{"compound": "Ga2Pt4HfY(11-20) slab", "space_group": "#187", "system": "8.6 Å film", "method": "PET-OMat-S (machine-learned potential)", "specific surface energy [J m-2]": 1.36}
{"compound": "InNbTaC(11-20) slab", "space_group": "#187", "system": "7.9 Å film", "method": "HSE06 hybrid DFT", "remark": "doubtful: it includes the strain energy of another functional's geometry", "specific surface energy [J m-2]": 2.45}
{"compound": "Nb3ZrC3(11-20) slab", "space_group": "#160", "system": "4.7 Å film", "method": "MACE-MPA-0 (machine-learned potential)", "specific surface energy [J m-2]": 2.56}
{"compound": "Al3Cu8(100) slab", "space_group": "#12", "system": "8.0 Å film", "method": "PET-OMat-S (machine-learned potential)", "specific surface energy [J m-2]": 1.68}
{"compound": "Cd2Rb2SSe2(110) slab", "space_group": "#12", "system": "12.2 Å film", "method": "DFT-LDA", "remark": "doubtful: it includes the strain energy of another functional's geometry", "specific surface energy [J m-2]": 0.37}
{"compound": "Sc5CN4(100) slab", "space_group": "#87", "system": "10.7 Å film", "method": "optB88-vdW", "remark": "doubtful: it includes the strain energy of another functional's geometry", "specific surface energy [J m-2]": 2.02}
{"compound": "Cs2PdTe2", "space_group": "Immm", "system": "(010) surface, 12.3 Å film", "method": "GGA-PBEsol", "specific surface energy [J m-2]": 0.33}
{"compound": "Y4C2Te", "space_group": "R-3m", "system": "(11-20) surface, 7.4 Å film", "method": "GGA-PBEsol", "specific surface energy [J m-2]": 1.05}
{"compound": "Bi2FeF8(010) slab", "space_group": "#12", "system": "7.3 Å film", "method": "SevenNet-l3i5 (machine-learned potential)", "specific surface energy [J m-2]": 0.33}
{"compound": "Ni4Pt4CoFe(110) slab", "space_group": "#99", "system": "7.5 Å film", "method": "HSE06 hybrid DFT", "remark": "doubtful: it includes the strain energy of another functional's geometry", "specific surface energy [J m-2]": 1.90}
{"compound": "L12 Pd3Fe(311) slab", "system": "5.8 Å film", "method": "GGA-PBEsol", "specific surface energy [J m-2]": 2.07}
{"compound": "IrHfCa(100) slab", "space_group": "#129", "system": "11.2 Å film", "method": "r2SCAN meta-GGA", "specific surface energy [J m-2]": 1.31}
{"compound": "ScMnGe", "space_group": "P4/nmm", "system": "(001) surface, 6.7 Å film", "method": "DFT-LDA", "remark": "doubtful: it includes the strain energy of another functional's geometry", "specific surface energy [J m-2]": 1.13}
{"compound": "Pb2CdSeTe2", "space_group": "P3m1", "system": "(11-20) surface, 4.4 Å film", "method": "r2SCAN meta-GGA", "specific surface energy [J m-2]": 0.16}
{"compound": "AuYCaGe(110) slab", "space_group": "#216", "system": "7.5 Å film", "method": "r²SCAN+SOC", "specific surface energy [J m-2]": 0.84}
{"compound": "CdGeN2", "space_group": "I-42d", "system": "(110) surface, 6.9 Å film", "method": "r2SCAN meta-GGA", "specific surface energy [J m-2]": 1.65}
{"compound": "Cu2Y2O5(010) slab", "space_group": "#12", "system": "3.9 Å film", "method": "MS-B86bl", "remark": "doubtful: it includes the strain energy of another functional's geometry", "specific surface energy [J m-2]": 0.98}
{"compound": "SnPt3(0001) slab", "space_group": "#194", "system": "9.2 Å film", "method": "r2SCAN meta-GGA", "specific surface energy [J m-2]": 1.19}
{"compound": "Ga2CuPtCa(100) slab", "space_group": "#119", "system": "8.2 Å film", "method": "DFT-LDA", "remark": "doubtful: it includes the strain energy of another functional's geometry", "specific surface energy [J m-2]": 1.08}
{"compound": "Ti6ZrSb6(10-11) slab", "space_group": "#191", "system": "4.3 Å film", "method": "GGA-PBEsol", "specific surface energy [J m-2]": 1.23}
{"compound": "Mn2Fe5", "space_group": "P-1", "system": "(010) surface, 10.6 Å film", "method": "r2SCAN meta-GGA", "specific surface energy [J m-2]": 2.04}
{"compound": "indium(III) sulfide(010) slab", "space_group": "#70", "system": "8.0 Å film", "method": "r2SCAN meta-GGA", "specific surface energy [J m-2]": 0.35}
{"compound": "PtTa8(100) slab", "space_group": "#139", "system": "14.4 Å film", "method": "GGA-PBEsol", "specific surface energy [J m-2]": 3.40}
{"compound": "La3CSb(10-10) slab", "space_group": "#194", "system": "18.1 Å film", "method": "r2SCAN meta-GGA", "specific surface energy [J m-2]": 0.58}
{"compound": "Al8In(100) slab", "space_group": "#139", "system": "17.6 Å film", "method": "SevenNet-0 (machine-learned potential)", "specific surface energy [J m-2]": 0.55}
{"compound": "lithium orthoniobate(010) slab", "space_group": "#31", "system": "11.2 Å film", "method": "DFT-LDA", "remark": "doubtful: it includes the strain energy of another functional's geometry", "specific surface energy [J m-2]": 0.63}
{"compound": "PdAg2", "space_group": "I4/mmm", "system": "(001) surface, 17.8 Å film", "method": "r²SCAN+SOC", "specific surface energy [J m-2]": 1.06}
{"compound": "ZnPt2Sc(100) slab", "space_group": "#119", "system": "7.6 Å film", "method": "SevenNet-0 (machine-learned potential)", "specific surface energy [J m-2]": 1.40}
{"compound": "FeRhNi2", "space_group": "I4/mmm", "system": "(100) surface, 5.3 Å film", "method": "HSE12s", "remark": "doubtful: it includes the strain energy of another functional's geometry", "specific surface energy [J m-2]": 1.58}
{"compound": "AlNiZr(10-10) slab", "space_group": "#189", "system": "11.8 Å film", "method": "PET-OMat-S (machine-learned potential)", "specific surface energy [J m-2]": 1.96}
{"compound": "SnAuPd(110) slab", "space_group": "#107", "system": "10.0 Å film", "method": "r2SCAN meta-GGA", "specific surface energy [J m-2]": 0.53}
{"compound": "YB4", "space_group": "P4/mbm", "system": "(101) surface, 3.5 Å film", "method": "GGA-PBEsol", "specific surface energy [J m-2]": 2.50}